Computed values

crystal & space group & system & theory & remark & result \\
\hline
reactant complex of the gas-phase reaction HfCpCl3 + Si(OH)(CH3)(OSiH3)2 → Hf(OSi(CH3)(OSiH3)2)Cl3 + CpH & - & singlet; second reactant: a molecular model of a silanol beside a methyl; surface modeled: a low-k organosilicate & PW6B95-D3(BJ)//ωB97X-D3(BJ) & not checked against measurements & ΔH(298 K) relative to separated reactants -67.3 kJ/mol \\
Mo(110) with 25% of its top-layer atoms replaced by Ta & - & - & DFT (PBEsol) & the added element's arrangement is assumed & E_vac − EF 4.74 eV \\
free-standing HfO₂ slab (parent phase: tetragonal P42/nmc, orientation: (001), cation layers: 4) & - & hkl in the 3.6 × 3.6 × 5.2 Å cell setting, 2 H₂O/25 Å² adsorbed on each face & HSE06 on r2SCAN+rVV10 geometries & not checked against measurements; the film left that phase as it relaxed, and what it became depends on the search & surface excess energy per unit area relative to the parent crystal and gaseous H₂O at 0 K, averaged over both sides -0.185 J/m²; E_form from bulk monoclinic P21/c and free molecular H₂O at 0 K 81.5 meV per cation \\
tetragonal polymorph of HfO₂ (P42/nmc) with silicon replacing 6.25% of the host cations & - & polar-phase (111) in-plane lattice, ε∥ = +1%, this phase in its lowest-energy epitaxial orientation, single quasirandom Hf₃₀Si₂O₆₄ supercell & r2SCAN+rVV10 & the tetragonal cell is distorted, and is tetragonal only on average & Bader charge of Si (average) 3.31 e; Bader charge of Hf (average) 2.74 e; Bader charge of O (average) -1.39 e \\
Ca-substituted wurtzite Al₀.₇₅Sc₀.₂₅N, 18.8% on cation sites, with 6.25% of N sites vacant to compensate & - & fully relaxed, single Al₂₇Sc₁₂Ca₉N₄₅ SQS & r2SCAN meta-GGA & the same calculation in r2SCAN+rVV10 missed its lab check & basal-plane high-frequency permittivity ε∞,11, 3 ∥ c 5.11; electronic dielectric constant along [0001] 5.57 \\
pristine Ru(0001) & - & Cl atom (bonded to 3 Ru of the surface) of reacted Si(nPr)Cl3 (split into C3H7Cl2Si (on Ru) and Cl (on Ru)), θ = 0.99 nm⁻² & PBEsol ΔSCF on r2SCAN+rVV10 geometries & its lab check passed, but had no case like this; other products may be lower & Cl 2p3/2 BE (vs. EF, one-point calibration to experiment) 199.01 eV \\
wz-GaN:Sc (41.7 at.% of cations) with Sc in unbroken [0001] columns & - & Ga₂₈Sc₂₀N₄₈ supercell, zero stress & r2SCAN+rVV10 & not checked against measurements & k_t² 13.1 % \\
aqueous half-reaction [Mn(OH)4(H2O)2]⁻ + e⁻ ⇌ [Mn(OH)4]²⁻ + 2 H2O & - & - & LC-ωPBE-D3(BJ)/SMD//B3LYP-D4 with no outer waters and a literature proton hydration energy & the same calculation in ωB97M-V/SMD missed its lab check; the method's mean absolute error on like measurements is 0.44 V; a structure keeps a stray imaginary mode & E⁰ vs. standard hydrogen electrode -0.53 V \\
gas-phase ion-pair formation e⁻ + AlMe2Ph → AlMePh⁺ + CH3⁻ + e⁻ & - & - & CCSD(T)//ωB97X-D3(BJ) & not checked against measurements & thermodynamic threshold energy at 0 K 9.63 eV \\
atomic N adsorbed on bare Si(100), with buckled dimers (p(2×2)) & - & coverage 0.85 per nm² & r2SCAN+rVV10 & - & Bader charge on the adsorbate (net, positive for electron loss) -2.18 e; vacuum level shift upon adsorption 0.04 eV; adsorbate magnetic moment, Hirshfeld spin analysis, magnitude 0.05 μB \\
gaseous TiCp(OMe)3 & - & name: (cyclopentadienyl)trimethoxotitanium & ωB97X-D3(BJ) & - & shortest Ti–C bond length (central atom to ligand) 2.361 Å; longest Ti–C distance from the central atom to a ligand 2.388 Å; shortest Ti–O bond length (central atom to ligand) 1.797 Å; longest Ti–O distance from the central atom to a ligand 1.817 Å; θ_min(Cp–Ti–O) 114 deg; largest Cg–Ti–O angle (Cg = Cp ring centroid) 115 deg \\
reaction Al(CH3CH(CH2)CH3)2(Me-amd)* → Al(CH3CH(CH2)CH3)2* + Me-amd* on Al-terminated θ-CuAl2(001) & - & Me-amd: N,N'-dimethylacetamidinate & harmonic transition-state theory on RPBE//rev-vdW-DF2 & the path may rise further; only an estimate, as no saddle converged; the reactant is unbound in this method, so this means little & base-10 logarithm of the forward reaction rate constant in s⁻¹ at 200 °C 2.0; base-10 logarithm of the forward reaction rate constant in s⁻¹ at 300 °C 3.9; base-10 logarithm of the forward reaction rate constant in s⁻¹ at 400 °C 5.3 \\
the aqueous cleavage of the Si-O bond of SiH3-OH by HF & - & 3 further explicit waters, etchant at 1 mol/L, associative path & DLPNO-CCSD(T)/CBS//B3LYP-D4 plus ωB97M-V/SMD solvation & this method missed its lab check & Gibbs energy change ΔG for forming the prereaction complex from the separated reactants at 25 °C 18.5 kJ/mol; ΔG of the first intermediate (adduct) vs. separated reactants at 25 °C 65.0 kJ/mol; G_rel of intermediate 2 (adduct, 25 °C, reference: reactants at infinite separation) 9.1 kJ/mol; Gibbs energy ΔG of the post-reactive complex relative to the reactants at infinite separation (25 °C) 8.2 kJ/mol \\
C + Cd system (two neutral atoms in free space) & - & lowest state found, impact parameter b = 0, vs. Ecm & scalar-relativistic ωB97M-V & not checked against measurements & minimum internuclear distance at a collision energy of 1000 eV 0.4175 Å; minimum internuclear distance at a collision energy of 3000 eV 0.2676 Å \\
Pd adatom on free-standing graphene with a 21.8° tilt grain boundary of pentagon-heptagon pairs & - & - & RPBE on r2SCAN+rVV10 geometries & the same calculation in r2SCAN+rVV10 missed its lab check & binding energy at the most stable site, relative to the free atom (positive = bound) 0.90 eV; transition-state energy relative to the isolated atom, for passage through the sheet 5.32 eV; energy at the most stable site relative to an adatom on the pristine sheet -0.24 eV; transition-state energy for passing through the sheet, relative to an adatom on the pristine sheet 5.97 eV \\
gas-phase negative ion formation via e⁻ + CClBrI → CClBr + I⁻ & - & - & B2GP-PLYP-D3(BJ)//ωB97X-D3(BJ) & not checked against measurements & thermodynamic threshold energy at 0 K -1.15 eV \\
a free-standing (011) film of 8 cation layers cut from polar orthorhombic (Pca21) ZrO2 & - & polar axis c, 1×2 cell, with 1 × (OH⁻ added on the positive face and H⁺ added on the negative face) per 76 Å² cell & r2SCAN+rVV10 & not checked against measurements & distance between cation planes 7 and 8, counting from the positively polarised side 1.548 Å \\
reaction CH₃N(CH₂)CH₃(a) → CH₃N(CH)CH₃(a) + H(a) on δ-Ni₂Si(100), Ni termination, b < a < c axis convention & - & - & optB88-vdW//rev-vdW-DF2 & not checked against measurements & reaction energy relative to isolated adsorbed species, without coadsorbate interactions 0.49 eV \\
a-SiO₂ (4.1 OH/nm²) & - & reaction O-[C4H12NSi]* + AlMe3 → O-AlMe2* + [C4H12NSi]Me (AlMe3 = trimethylaluminium) at a full inhibitor layer of bis(dimethylamino)dimethylsilane (bound by SiMe2(NMe2)2 + H* → SiC4H12N* + C2H7N; 2.1 per nm²), 1.45 nm² of surface per supercell & r2SCAN+rVV10 & one patch of a glass that a learned potential made; the slab has a lower form & net Bader charge of the reacting O atom at the TS -1.67 e; net Bader charge of the reacting Si atom at the TS 3.03 e; net Bader charge of the reacting Al atom at the TS 2.41 e; net Bader charge of the reacting C atom at the TS -0.78 e \\
amorphous In-Ga mixed oxide with a molar In-to-Ga ratio of 1:2 & - & O atom (neighbours Ga at 1.83 Å (which has 5 O), Ga at 1.86 Å (4 O), In at 2.37 Å (3 O); 3.74 Å from the defect) at an O vacancy holding one H (charge -1; as H on metal; the missing O was bonded to 1 In and 3 Ga; nearest metals In at 2.0 Å, Ga at 2.1 Å, Ga at 2.2 Å, Ga at 2.4 Å and Ga at 3.2 Å) & LAK on r2SCAN geometries & such values missed their lab check; a learned potential made the glass; metals trap two of the electrons, and in HSE06 such forms are almost never as stable as charge +1 & C_Q (e²qQ/h) of ¹⁷O 3.66 MHz; quadrupole asymmetry parameter η 0.47 \\
α-GeSe & Pnma & C on Se's site & HSE06 hybrid DFT & may be too deep; a charge may not be stable & charge-state transition level (-/2-) referenced to the VBM 0.32 eV; charge-state transition level (-/2-) under the CBM 1.04 eV \\
gas-phase reaction Al(CH3)3 + cyclo[OSiH2OSiH2OSiH2OSiH2] → Al(OSiH2OSiH2OSiH2OSiH2CH3)(CH3)2 & - & second reactant: a molecular model of a siloxane ring of four Si; surface modeled: silica & PBE0-D3(BJ)//ωB97X-D3(BJ) & not checked against measurements; the new group bends back onto the metal, which a surface may not allow & enthalpy change of the reaction at 298 K -124.3 kJ/mol \\
clean (100) surface of TiN & - & reaction MoCl5 → MoCl4* + Cl* at a full inhibitor layer of benzotriazole (bound by benzotriazole → C6H4N3* + ½ H2; 5.0 per nm²), 1.78 nm² of surface per supercell & optB88-vdW//r2SCAN+rVV10 & not checked against measurements; from a constrained structure, not a true saddle & ΔETS (vs. separated reactants) 3.67 eV; ETS(inhibited) − ETS(uninhibited), each at its best site 8.74 eV \\
the reaction AlH(CH3)2Cl* + RuCl3* → Al(CH3)2Cl* + RuHCl3* on Al-terminated RuAl(100) & - & - & rev-vdW-DF2 & this method puts whole depositions too far uphill; a bond is so stretched that an adsorbate may be little more than its pieces & reaction energy relative to isolated adsorbed species, without coadsorbate interactions -0.47 eV \\
gas-phase reaction CoCp(CO)(CNMe) → CoCp(CNMe) + CO & - & CNMe: methyl isocyanide & ωB97M-V//PBE0-D3(BJ) & this method missed its lab check; unsure, as CCSD(T) disagrees & bond dissociation energy at 298 K (as an enthalpy) 105.8 kJ/mol; ΔG_rxn at 298 K and 1 bar 58 kJ/mol; ΔG_rxn at 500 K and 1 bar 25 kJ/mol; ΔG_rxn at 700 K and 1 bar -8 kJ/mol \\
binding of NH₂OH to [Sb(OH)₃] in water to give [Sb(NH₂OH)(OH)₃] & - & ligand, in any protonation state: hydroxylamine & LC-ωPBE-D3(BJ)/SMD//B3LYP-D4 with no outer waters & not checked against measurements, and ωB97M-V/SMD's mean absolute error on binding constants is 8.1 log units & common logarithm of the reaction equilibrium constant at 25 °C -2.7 \\
a-Al₂O₃ (7.2 OH/nm²) & - & reaction OH* + tBuCOOH → O2CtBu* + H2O (tBuCOOH = pivalic acid), 1.11 nm² of surface per supercell & r2SCAN+rVV10 & this method missed its lab check on barriers; includes a surface proton's move; one patch of a glass that a learned potential made; the slab has a lower form & reaction barrier from the adsorbed state 0.35 eV \\
gaseous NbI3 & - & name: niobium triiodide & ωB97M-V//ωB97X-D3(BJ) & the singlet is spin-contaminated, so the true gap is probably about twice this & electronic energy difference (singlet minus triplet) 0.24 eV \\
the gas-phase reaction HMe-amd → CH3NHC(CH3)N + CH3 & - & HMe-amd: N,N'-dimethylacetamidine & ωB97M-V//PBE0-D3(BJ) & - & reaction enthalpy ΔrH at T = 298 K 323.8 kJ/mol \\
the gas-phase dissociative electron attachment e⁻ + BHBr2 → BHBr⁻ + Br & - & - & B2GP-PLYP-D3(BJ)//ωB97X-D3(BJ) & not checked against measurements & thermodynamic threshold energy at 0 K 3.58 eV \\
Ir(111) (one adatom) & - & reaction Ir(hfac)* → Ir(hfac)(g) at the added Ir atom (originally bonded to 3 Ir), periodic surface cell, 1.59 nm² in area & r2SCAN+rVV10 & not checked against measurements & energy cost of releasing the etch product from the surface into the gas phase 5.53 eV \\
reaction Co(EtCp)2(g) + 2 Al(CH3)2Cl(g) + 11/2 H2(g) → CoAl(s) + Al(CH3)Cl2(g) + 7 C2H4(g) + 2 CH3(g) + CH4(g) & - & - & optB88-vdW//rev-vdW-DF2 & this method missed its lab check, putting depositions too far uphill & ΔE_rxn (electronic) 3.68 eV; free energy of reaction, ΔGr, at 200 °C and a partial pressure of 1 bar for each gas 1.72 eV; free energy of reaction, ΔGr, at 300 °C and a partial pressure of 1 bar for each gas 1.22 eV; free energy of reaction, ΔGr, at 400 °C and a partial pressure of 1 bar for each gas 0.75 eV \\